Calculated properties

According to HSE06, K5H4F in R-3m, rhombohedral ([0001]–[11-20] shear strain: +1.2%) has a mean distance to the nearest neighbour of 2.778 Å, a shortest distance from K to its first shell of neighbours of 2.723 Å and a longest distance from K to its first shell of neighbours of 2.833 Å. According to r2SCAN, Rb2LiIrBr6 in P-3m1 has an energy of formation of -1.45 eV/atom. At the rSCAN level, V2WRh in P4/mmm, tetragonal shows an energy of formation of -0.22 eV/atom. At the r2SCAN+D3(BJ) level, SrMgC2O6 in R-3, rhombohedral (-2% biaxial strain parallel to (0001)) (remark: without LO-TO splitting) shows a top optical phonon of 1472 cm-1. At the HSE06 level, Mg4STe3 in Amm2 shows a volume of 30.6 Å³/atom. According to mTASK, BSe in R-3m, rhombohedral (cell parameters taken from BS) has a calculated band gap of 3.01 eV. At the r2SCAN+rVV10 level, TiNb2Mo in Fm-3m, cubic shows a volume of 16.9 Å³/atom. According to r2SCANh, ordered Rb1.25K0.75S in Pm, monoclinic has a calculated band gap of 3.22 eV. According to HSE06, GaAlB2P4 in Pm (-0.8% biaxial strain in the (100) plane) has a calculated smallest direct gap of 1.213 eV, an energy relative to the unstrained cell of 1.819 meV/atom and a mean in-plane stress, positive in tension of -2.323 GPa. At the PET-OMat-S+D3(BJ) (machine-learned potential) level, AgHg2InTe4 in I-42m, tetragonal shows a volume of 34.3 Å³/atom. At the MS2 level, Sc2HfAlN in P4/mmm shows a density of states within about 0.2 eV of the Fermi level of 0.507 states/eV per atom. According to PBEsol, Ti5Nb in P6/mmm has a bulk modulus of 129 GPa.